First-principles data

## chalcopyrite MgSiAs2 (space group I-42d)
r²SCAN results
volumetric mass density: 3.59 g/cc

## Pb3TiO6 (space group R3)
rev-vdW-DF2 results
volumetric mass density: 9.12 g/cc

## LuAuSn (space group P-6m2), no spin
r2SCAN+rVV10 results
volumetric mass density: 12.25 g/cc
energy of cohesion: 4.72 eV atom⁻¹
DOS(E_F): 0.154 per eV per atom

## CeZr3 (space group Pm-3m)
GGA-PBE results
volumetric mass density: 7.03 g/cc
energy relative to competing phases: 118 meV/atom
energy of cohesion: 5.62 eV atom⁻¹
DOS(E_F): 1.96 per eV per atom

## rock-salt strontium monoselenide (space group Fm-3m)
r²SCAN results
volumetric mass density: 4.48 g/cc
energy relative to competing phases: -511 meV/atom
energy of cohesion: 4.54 eV atom⁻¹
experiment: density 4.54 g/cm³, cohesive energy 776 kJ/mol (heats of formation)

## ZnBeS2 (space group R3m)
r2SCAN+rVV10 results
volumetric mass density: 3.42 g/cc
energy relative to competing phases: 49 meV/atom
energy of cohesion: 3.99 eV atom⁻¹

## PaTe3 (space group P21/m)
rev-vdW-DF2 results
volumetric mass density: 8.03 g/cc
energy relative to competing phases: -42 meV/atom
DOS(E_F): 0.80 per eV per atom

## monoclinic ScOF (space group P21/c)
r²SCAN results
volumetric mass density: 3.87 g/cc
energy relative to competing phases: -28 meV/atom
energy of cohesion: 6.66 eV atom⁻¹

## LaCuGa (space group Pnma)
GGA-PBEsol results
volumetric mass density: 7.54 g/cc
DOS(E_F): 0.63 per eV per atom

## ThGe(PO4)2 (space group P-1)
r²SCAN results
volumetric mass density: 5.35 g/cc
energy relative to competing phases: 24 meV/atom
energy of cohesion: 5.97 eV atom⁻¹

## SrAgBi (space group P63/mmc)
GGA-PBEsol results
volumetric mass density: 7.71 g/cc
DOS(E_F): 0.04 per eV per atom

## Ac2O2Te (space group I4/mmm)
r2SCAN+rVV10 results
volumetric mass density: 8.38 g/cc
energy relative to competing phases: -244 meV/atom
energy of cohesion: 6.50 eV atom⁻¹

## RbPt2Ge2 (space group I4/mmm)
r²SCAN results
volumetric mass density: 8.62 g/cc
energy relative to competing phases: -33 meV/atom
energy of cohesion: 4.45 eV atom⁻¹
DOS(E_F): 0.57 per eV per atom

## cobalt diphosphide (space group Pa-3)
r²SCAN results
volumetric mass density: 5.06 g/cc
energy relative to competing phases: 253 meV/atom
energy of cohesion: 4.10 eV atom⁻¹
DOS(E_F): 0.96 per eV per atom
experiment: CoP2 (monoclinic, P21/c): density 5.08 g/cm³ (300 K)

## MgCuAl2 (space group Cmcm)
GGA-PBEsol results
volumetric mass density: 3.64 g/cc
DOS(E_F): 0.27 per eV per atom

## ZrIr2Si2 (space group P4/nmm)
r²SCAN results
volumetric mass density: 11.24 g/cc
energy of cohesion: 6.86 eV atom⁻¹
DOS(E_F): 0.546 per eV per atom

## Zn5TeSe4 (space group I-4m2)
r2SCAN+rVV10 results
volumetric mass density: 5.44 g/cc
energy relative to competing phases: 14 meV/atom
energy of cohesion: 2.93 eV atom⁻¹

## Al3As2P (space group Cmc21)
r²SCAN results
volumetric mass density: 3.28 g/cc
energy relative to competing phases: 8 meV/atom
energy of cohesion: 3.97 eV atom⁻¹

## SmCu4Al8 (space group I4/mmm)
r²SCAN results
volumetric mass density: 5.25 g/cc
energy relative to competing phases: -8 meV/atom
DOS(E_F): 0.24 per eV per atom

## SrThSc2Si2 (space group P4/nmm)
GGA-PBEsol results
volumetric mass density: 5.24 g/cc
DOS(E_F): 0.91 per eV per atom

## Y5Pd2Tl (space group I4/mcm)
r²SCAN results
volumetric mass density: 6.86 g/cc
energy relative to competing phases: 7 meV/atom
energy of cohesion: 4.48 eV atom⁻¹
DOS(E_F): 0.98 per eV per atom

## BaZnBr4 (space group Pnna)
r²SCAN results
volumetric mass density: 4.31 g/cc
energy relative to competing phases: -4 meV/atom
energy of cohesion: 3.27 eV atom⁻¹

## CuAlSiTe4 (space group I-4)
r2SCAN+rVV10 results
volumetric mass density: 5.13 g/cc
energy relative to competing phases: 5 meV/atom
energy of cohesion: 3.50 eV atom⁻¹
experiment: CuAlSiTe4 (tetragonal): density 4.86 g/cm³ (calculated from X-ray cell)

## TmNiBC (space group P4/nmm)
r²SCAN results
volumetric mass density: 8.98 g/cc
energy relative to competing phases: -62 meV/atom
DOS(E_F): 0.16 per eV per atom

## pyrochlore yttrium dititanate
r²SCAN results
volumetric mass density: 4.98 g/cc
energy relative to competing phases: 9 meV/atom
energy of cohesion: 7.05 eV atom⁻¹
experiment: density 5.03 g/cm³ (pyrochlore, directly measured density)

## La4AsO4I (space group Cmmm)
r2SCAN+rVV10 results
volumetric mass density: 6.33 g/cc
energy relative to competing phases: 6 meV/atom
energy of cohesion: 6.44 eV atom⁻¹

## CuMg2O2F (space group R-3m)
r²SCAN results
volumetric mass density: 3.44 g/cc
energy of cohesion: 4.77 eV atom⁻¹

## CaLuPd2 (space group P4/mmm)
r²SCAN results
volumetric mass density: 8.49 g/cc
energy relative to competing phases: -9 meV/atom
energy of cohesion: 4.49 eV atom⁻¹
DOS(E_F): 0.51 per eV per atom

## CoP (space group Pnma)
r²SCAN results
volumetric mass density: 6.60 g/cc
energy relative to competing phases: -18 meV/atom
energy of cohesion: 4.56 eV atom⁻¹
DOS(E_F): 0.31 per eV per atom
experiment: density 6.24 g/cm³ (MnP type)

## BaZnOS (space group Cmcm)
r²SCAN results
volumetric mass density: 5.33 g/cc
energy relative to competing phases: -22 meV/atom
energy of cohesion: 4.38 eV atom⁻¹

## CaY2O4 (space group Fd-3m)
r²SCAN results
volumetric mass density: 4.23 g/cc
energy relative to competing phases: 57 meV/atom
energy of cohesion: 6.73 eV atom⁻¹

## Ag3NbS4 (space group I-42m)
r²SCAN results
volumetric mass density: 4.82 g/cc
energy relative to competing phases: 18 meV/atom
energy of cohesion: 3.90 eV atom⁻¹